BiAg4Ba2As3 (P-4m2), Ag_i^{×}, 30-atom supercell, referenced to the pure elements | BEEF-vdW (remark: doubtful: it includes the strain energy of another functional's geometry) | formation energy 1.55 eV